DFT results

Q: What does DFT-LDA give for the Nb-Ni-Ga compound NbNi4Ga [C2/m]?
A: The D(E) averaged from about 0.2 eV below to about 0.2 eV above E_F is 0.679 states/eV per atom.